Calculated properties

* Mn3YBa2O7 (No. 47): DFT (r2SCAN) shear modulus 73 GPa, Young's modulus 184 GPa
* MnMg3O4 (No. 166): r²SCAN+U density 4.10 g/cm³, energy above competing phases 13 meV/atom